Calculated properties

Crystal & Space group & Method & Remark & Result & observed \\
\hline
ordered In$_{0.5}$Al$_{0.5}$Sb & P-4m2, #115 & Boltzmann equation in r²SCAN+rVV10 & - & anisotropy factor κ$_{lat}$(max)/κ$_{lat}$(min) at T = 300 K from the BTE with the r2SCAN meta-GGA 1.26; lattice contribution to the thermal conductivity along the least conducting axis at 300 K, calculated by solving the BTE with the r²SCAN functional 13.75 W/m-K; mean fractional phonon linewidth ⟨Γ/ω⟩ at T = 300 K from vdW-corrected r²SCAN 0.6 %; Tr(κ$_L$)/3 at 300 K from DFT (r2SCAN) and the Boltzmann transport equation 16.18 W/m-K & - \\
rhombohedral Al$_4$C$_3$ & - & Boltzmann equation in r²SCAN & - & anisotropy factor κ$_{lat}$(max)/κ$_{lat}$(min) at T = 300 K from the BTE with the r2SCAN meta-GGA 1.01; lattice contribution to the thermal conductivity along the least conducting axis at 300 K, calculated by solving the BTE with the r²SCAN functional 28.22 W/m-K; average frequency-normalised phonon broadening at 300 K at the r2SCAN level 1.2 %; Tr(κ$_L$)/3 at 300 K from DFT (r2SCAN) and the Boltzmann transport equation 28.42 W/m-K & - \\
chalcopyrite CdSiAs$_2$ & - & Boltzmann equation in r²SCAN+rVV10 & - & anisotropy factor κ$_{lat}$(max)/κ$_{lat}$(min) at T = 300 K from the BTE with the r2SCAN meta-GGA 1.14; lattice contribution to the thermal conductivity along the least conducting axis at 300 K, calculated by solving the BTE with the r²SCAN functional 6.92 W/m-K; mean fractional phonon linewidth ⟨Γ/ω⟩ at T = 300 K from vdW-corrected r²SCAN 1.0 %; Tr(κ$_L$)/3 at 300 K from DFT (r2SCAN) and the Boltzmann transport equation 7.55 W/m-K & - \\
Cd$_3$MnTe$_4$ & Pmm2, #25 & Boltzmann equation in r²SCAN & without scattering by spins & anisotropy factor κ$_{lat}$(max)/κ$_{lat}$(min) at T = 300 K from the BTE with the r2SCAN meta-GGA 1.11; lattice contribution to the thermal conductivity along the least conducting axis at 300 K, calculated by solving the BTE with the r²SCAN functional 4.54 W/m-K; r²SCAN-calculated mean κ$_{ph}$ at 300 K 4.7 W/m-K & - \\
ordered In$_{0.125}$Ga$_{0.875}$Bi & F-43m, #216 & Boltzmann equation in r²SCAN+rVV10 & without scattering by electrons; metallic, and in good metals electrons carry most of the heat; the lattice part leaves out scattering by electrons, so may be too high & anisotropy factor κ$_{lat}$(max)/κ$_{lat}$(min) at T = 300 K from the BTE with the r2SCAN meta-GGA 1.00; lattice contribution to the thermal conductivity along the least conducting axis at 300 K, calculated by solving the BTE with the r²SCAN functional 9.63 W/m-K; average κ$_{lat}$ (r2SCAN+vdW, 300 K) 9.6 W/m-K & - \\
sphalerite (ZnS) & - & Boltzmann equation in r²SCAN & - & anisotropy factor κ$_{lat}$(max)/κ$_{lat}$(min) at T = 300 K from the BTE with the r2SCAN meta-GGA 1.00; lattice contribution to the thermal conductivity along the least conducting axis at 300 K, calculated by solving the BTE with the r²SCAN functional 35.96 W/m-K; average frequency-normalised phonon broadening at 300 K at the r2SCAN level 1.8 %; Tr(κ$_L$)/3 at 300 K from DFT (r2SCAN) and the Boltzmann transport equation 35.96 W/m-K & thermal conductivity 0.27 W/(cm K), or 27 W/(m K) (cubic, 300 K) \\
beta-AuSe & C2/m, #12 & Boltzmann equation in r²SCAN+rVV10 & without scattering by electrons & anisotropy factor κ$_{lat}$(max)/κ$_{lat}$(min) at T = 300 K from the BTE with the r2SCAN meta-GGA 7.22; smallest principal value of the lattice thermal conductivity tensor at 300 K from r²SCAN with van der Waals interactions 1.79 W/m-K; Tr(κ$_L$)/3 at 300 K from DFT (r2SCAN) and the Boltzmann transport equation 6.94 W/m-K & - \\
antifluorite Mg$_2$C & - & Boltzmann equation in r²SCAN & - & anisotropy factor κ$_{lat}$(max)/κ$_{lat}$(min) at T = 300 K from the BTE with the r2SCAN meta-GGA 1.00; lattice contribution to the thermal conductivity along the least conducting axis at 300 K, calculated by solving the BTE with the r²SCAN functional 30.70 W/m-K; average frequency-normalised phonon broadening at 300 K at the r2SCAN level 2.7 %; Tr(κ$_L$)/3 at 300 K from DFT (r2SCAN) and the Boltzmann transport equation 30.70 W/m-K & - \\
SrMgCoN$_2$ & C2/m, #12 & Boltzmann equation in r²SCAN & without scattering by spins & anisotropy factor κ$_{lat}$(max)/κ$_{lat}$(min) at T = 300 K from the BTE with the r2SCAN meta-GGA 1.51; lattice contribution to the thermal conductivity along the least conducting axis at 300 K, calculated by solving the BTE with the r²SCAN functional 6.62 W/m-K; Tr(κ$_L$)/3 at 300 K from DFT (r2SCAN) and the Boltzmann transport equation 8.19 W/m-K & - \\
MgZn$_2$Te$_3$ & Cc, #9 & Boltzmann equation in r²SCAN & - & anisotropy factor κ$_{lat}$(max)/κ$_{lat}$(min) at T = 300 K from the BTE with the r2SCAN meta-GGA 1.10; lowest directional κ$_L$ at 300 K (r2SCAN) 11.6 W/m-K; mean fractional phonon linewidth at T = 300 K from r²SCAN Boltzmann transport calculations 0.98 %; Tr(κ$_L$)/3 at 300 K from DFT (r2SCAN) and the Boltzmann transport equation 12.03 W/m-K & - \\
MgCd$_2$Te$_3$ & Cc, #9 & Boltzmann equation in r²SCAN+rVV10 & - & anisotropy factor κ$_{lat}$(max)/κ$_{lat}$(min) at T = 300 K from the BTE with the r2SCAN meta-GGA 1.13; lattice contribution to the thermal conductivity along the least conducting axis at 300 K, calculated by solving the BTE with the r²SCAN functional 3.25 W/m-K; mean fractional phonon linewidth at T = 300 K from r²SCAN Boltzmann transport calculations 1.77 %; Tr(κ$_L$)/3 at 300 K from DFT (r2SCAN) and the Boltzmann transport equation 3.43 W/m-K; direction-averaged lattice thermal conductivity κ$_L$ for 20 nm grains at 300 K from dispersion-corrected r2SCAN 0.885 W/m-K & - \\
Sc$_2$GaS & Cmcm, #63 & Boltzmann equation in r²SCAN+rVV10 & without scattering by electrons; metallic, and in good metals electrons carry most of the heat; the lattice part leaves out scattering by electrons, so may be too high & anisotropy factor κ$_{lat}$(max)/κ$_{lat}$(min) at T = 300 K from the BTE with the r2SCAN meta-GGA 1.90; lattice contribution to the thermal conductivity along the least conducting axis at 300 K, calculated by solving the BTE with the r²SCAN functional 8.23 W/m-K; Tr(κ$_L$)/3 at 300 K from DFT (r2SCAN) and the Boltzmann transport equation 12.51 W/m-K; direction-averaged lattice thermal conductivity κ$_L$ for 20 nm grains at 300 K from dispersion-corrected r2SCAN 4.35 W/m-K & - \\
Cd5OS4 & I-4m2 & Boltzmann equation in r²SCAN & - & anisotropy factor κ$_{lat}$(max)/κ$_{lat}$(min) at T = 300 K from the BTE with the r2SCAN meta-GGA 1.54; lattice contribution to the thermal conductivity along the least conducting axis at 300 K, calculated by solving the BTE with the r²SCAN functional 4.33 W/m-K; average frequency-normalised phonon broadening at 300 K at the r2SCAN level 1.3 %; Tr(κ$_L$)/3 at 300 K from DFT (r2SCAN) and the Boltzmann transport equation 5.89 W/m-K & - \\
Cu$_2$ScTe$_3$ & C2/m, #12 & Boltzmann equation in r²SCAN+rVV10 & without scattering by electrons; metallic, and in good metals electrons carry most of the heat; the lattice part leaves out scattering by electrons, so may be too high & anisotropy factor κ$_{lat}$(max)/κ$_{lat}$(min) at T = 300 K from the BTE with the r2SCAN meta-GGA 2.10; lattice contribution to the thermal conductivity along the least conducting axis at 300 K, calculated by solving the BTE with the r²SCAN functional 1.60 W/m-K; average κ$_{lat}$ (r2SCAN+vdW, 300 K) 2.6 W/m-K & - \\
chalcopyrite AgAlTe$_2$ & - & Boltzmann equation in r²SCAN+rVV10 & - & anisotropy factor κ$_{lat}$(max)/κ$_{lat}$(min) at T = 300 K from the BTE with the r2SCAN meta-GGA 1.08; lattice contribution to the thermal conductivity along the least conducting axis at 300 K, calculated by solving the BTE with the r²SCAN functional 1.44 W/m-K; mean fractional phonon linewidth ⟨Γ/ω⟩ at T = 300 K from vdW-corrected r²SCAN 2.7 %; Tr(κ$_L$)/3 at 300 K from DFT (r2SCAN) and the Boltzmann transport equation 1.51 W/m-K & - \\
tetragonal Au1 Te4 Y5 & I4/m, no. 87 & Boltzmann equation in r²SCAN+rVV10 & without scattering by electrons; metallic, and in good metals electrons carry most of the heat; the lattice part leaves out scattering by electrons, so may be too high & anisotropy factor κ$_{lat}$(max)/κ$_{lat}$(min) at T = 300 K from the BTE with the r2SCAN meta-GGA 1.75; lattice contribution to the thermal conductivity along the least conducting axis at 300 K, calculated by solving the BTE with the r²SCAN functional 7.84 W/m-K; average κ$_{lat}$ (r2SCAN+vdW, 300 K) 9.81 W/m-K & - \\
Dy$_3$GaTe$_2$ & Immm, #71 & Boltzmann equation in r²SCAN & without scattering by electrons; metallic, and in good metals electrons carry most of the heat; the lattice part leaves out scattering by electrons, so may be too high & anisotropy factor κ$_{lat}$(max)/κ$_{lat}$(min) at T = 300 K from the BTE with the r2SCAN meta-GGA 1.26; lattice contribution to the thermal conductivity along the least conducting axis at 300 K, calculated by solving the BTE with the r²SCAN functional 9.01 W/m-K; Tr(κ$_L$)/3 at 300 K from DFT (r2SCAN) and the Boltzmann transport equation 10.25 W/m-K & - \\
La2GaTe & Cmcm & Boltzmann equation in r²SCAN+rVV10 & without scattering by electrons or spins; metallic, and in good metals electrons carry most of the heat; the lattice part leaves out scattering by electrons, so may be too high & anisotropy factor κ$_{lat}$(max)/κ$_{lat}$(min) at T = 300 K from the BTE with the r2SCAN meta-GGA 2.89; lattice contribution to the thermal conductivity along the least conducting axis at 300 K, calculated by solving the BTE with the r²SCAN functional 2.26 W/m-K; average κ$_{lat}$ (r2SCAN+vdW, 300 K) 4.99 W/m-K & - \\
grattarolaite (Fe$_3$O$_3$(PO$_4$)) & - & Boltzmann equation in r²SCAN & without scattering by spins & anisotropy factor κ$_{lat}$(max)/κ$_{lat}$(min) at T = 300 K from the BTE with the r2SCAN meta-GGA 1.01; lowest directional κ$_L$ at 300 K (r2SCAN) 4.36 W/m-K; Tr(κ$_L$)/3 at 300 K from DFT (r2SCAN) and the Boltzmann transport equation 4.37 W/m-K & - \\
Mg2ZnS3 & Cc & Boltzmann equation in r²SCAN+rVV10 & - & anisotropy factor κ$_{lat}$(max)/κ$_{lat}$(min) at T = 300 K from the BTE with the r2SCAN meta-GGA 1.20; lattice contribution to the thermal conductivity along the least conducting axis at 300 K, calculated by solving the BTE with the r²SCAN functional 11.56 W/m-K; mean fractional phonon linewidth at T = 300 K from r²SCAN Boltzmann transport calculations 0.91 %; Tr(κ$_L$)/3 at 300 K from DFT (r2SCAN) and the Boltzmann transport equation 12.75 W/m-K & - \\
CdPo & F-43m & Boltzmann equation in r²SCAN+rVV10 & without scattering by electrons & anisotropy factor κ$_{lat}$(max)/κ$_{lat}$(min) at T = 300 K from the BTE with the r2SCAN meta-GGA 1.00; lattice contribution to the thermal conductivity along the least conducting axis at 300 K, calculated by solving the BTE with the r²SCAN functional 2.46 W/m-K; average κ$_{lat}$ (r2SCAN+vdW, 300 K) 2.46 W/m-K & - \\
Ho$_5$Pt$_2$Te$_2$ & Cmce, #64 & Boltzmann equation in r²SCAN & without scattering by electrons; metallic, and in good metals electrons carry most of the heat; the lattice part leaves out scattering by electrons, so may be too high & anisotropy factor κ$_{lat}$(max)/κ$_{lat}$(min) at T = 300 K from the BTE with the r2SCAN meta-GGA 1.15; lattice contribution to the thermal conductivity along the least conducting axis at 300 K, calculated by solving the BTE with the r²SCAN functional 0.98 W/m-K; Tr(κ$_L$)/3 at 300 K from DFT (r2SCAN) and the Boltzmann transport equation 1.06 W/m-K & - \\
orthorhombic YCrO$_3$ & - & Boltzmann equation in r²SCAN & without scattering by spins & anisotropy factor κ$_{lat}$(max)/κ$_{lat}$(min) at T = 300 K from the BTE with the r2SCAN meta-GGA 1.02; lattice contribution to the thermal conductivity along the least conducting axis at 300 K, calculated by solving the BTE with the r²SCAN functional 9.56 W/m-K; Tr(κ$_L$)/3 at 300 K from DFT (r2SCAN) and the Boltzmann transport equation 9.64 W/m-K; mean phonon thermal conductivity κ$_{ph}$ at 300 K and 20 nm grain size calculated with the r2SCAN functional 3.52 W/m-K & - \\
Y$_3$RuO$_6$ & R-3, #148 & Boltzmann equation in r²SCAN & without scattering by spins & anisotropy factor κ$_{lat}$(max)/κ$_{lat}$(min) at T = 300 K from the BTE with the r2SCAN meta-GGA 1.34; lattice contribution to the thermal conductivity along the least conducting axis at 300 K, calculated by solving the BTE with the r²SCAN functional 6.23 W/m-K; Tr(κ$_L$)/3 at 300 K from DFT (r2SCAN) and the Boltzmann transport equation 7.64 W/m-K & - \\
Th$_6$PdC$_4$ & Cmcm, #63 & Boltzmann equation in r²SCAN & without scattering by electrons; metallic, and in good metals electrons carry most of the heat; the lattice part leaves out scattering by electrons, so may be too high & anisotropy factor κ$_{lat}$(max)/κ$_{lat}$(min) at T = 300 K from the BTE with the r2SCAN meta-GGA 2.37; lattice contribution to the thermal conductivity along the least conducting axis at 300 K, calculated by solving the BTE with the r²SCAN functional 2.19 W/m-K; Tr(κ$_L$)/3 at 300 K from DFT (r2SCAN) and the Boltzmann transport equation 3.39 W/m-K & - \\
stannite CZGeS & - & Boltzmann equation in r²SCAN & - & anisotropy factor κ$_{lat}$(max)/κ$_{lat}$(min) at T = 300 K from the BTE with the r2SCAN meta-GGA 1.15; lattice contribution to the thermal conductivity along the least conducting axis at 300 K, calculated by solving the BTE with the r²SCAN functional 8.49 W/m-K; average frequency-normalised phonon broadening at 300 K at the r2SCAN level 2.4 %; Tr(κ$_L$)/3 at 300 K from DFT (r2SCAN) and the Boltzmann transport equation 9.33 W/m-K & - \\
SrCaYRuO$_6$ & Pc, #7 & Boltzmann equation in r²SCAN & without scattering by spins & anisotropy factor κ$_{lat}$(max)/κ$_{lat}$(min) at T = 300 K from the BTE with the r2SCAN meta-GGA 1.17; lattice contribution to the thermal conductivity along the least conducting axis at 300 K, calculated by solving the BTE with the r²SCAN functional 2.55 W/m-K; r²SCAN-calculated mean κ$_{ph}$ at 300 K 2.77 W/m-K & - \\
K$_2$MnSe$_2$ & Ibam, #72 & Boltzmann equation in r²SCAN & without scattering by spins & anisotropy factor κ$_{lat}$(max)/κ$_{lat}$(min) at T = 300 K from the BTE with the r2SCAN meta-GGA 2.28; lattice contribution to the thermal conductivity along the least conducting axis at 300 K, calculated by solving the BTE with the r²SCAN functional 0.76 W/m-K; r²SCAN-calculated mean κ$_{ph}$ at 300 K 1.2 W/m-K & - \\
BeCdSi2As4 & I-4 & Boltzmann equation in r²SCAN & - & anisotropy factor κ$_{lat}$(max)/κ$_{lat}$(min) at T = 300 K from the BTE with the r2SCAN meta-GGA 1.23; lattice contribution to the thermal conductivity along the least conducting axis at 300 K, calculated by solving the BTE with the r²SCAN functional 14.47 W/m-K; average frequency-normalised phonon broadening at 300 K at the r2SCAN level 0.5 %; Tr(κ$_L$)/3 at 300 K from DFT (r2SCAN) and the Boltzmann transport equation 16.66 W/m-K & - \\
Mg$_2$AlCr$_3$S$_8$ & R-3m, #166 & Boltzmann equation in r²SCAN & without scattering by spins & anisotropy factor κ$_{lat}$(max)/κ$_{lat}$(min) at T = 300 K from the BTE with the r2SCAN meta-GGA 1.11; lattice contribution to the thermal conductivity along the least conducting axis at 300 K, calculated by solving the BTE with the r²SCAN functional 16.89 W/m-K; r²SCAN-calculated mean κ$_{ph}$ at 300 K 18.08 W/m-K & - \\
Ga$_2$GeTe & I-42d, #122 & Boltzmann equation in r²SCAN+rVV10 & - & anisotropy factor κ$_{lat}$(max)/κ$_{lat}$(min) at T = 300 K from the BTE with the r2SCAN meta-GGA 1.16; lattice contribution to the thermal conductivity along the least conducting axis at 300 K, calculated by solving the BTE with the r²SCAN functional 9.56 W/m-K; mean fractional phonon linewidth ⟨Γ/ω⟩ at T = 300 K from vdW-corrected r²SCAN 0.9 %; Tr(κ$_L$)/3 at 300 K from DFT (r2SCAN) and the Boltzmann transport equation 10.55 W/m-K & - \\
In7GaSb8 & F-43m & Boltzmann equation in r²SCAN+rVV10 & without scattering by electrons & anisotropy factor κ$_{lat}$(max)/κ$_{lat}$(min) at T = 300 K from the BTE with the r2SCAN meta-GGA 1.00; lattice contribution to the thermal conductivity along the least conducting axis at 300 K, calculated by solving the BTE with the r²SCAN functional 11.28 W/m-K; Tr(κ$_L$)/3 at 300 K from DFT (r2SCAN) and the Boltzmann transport equation 11.28 W/m-K & - \\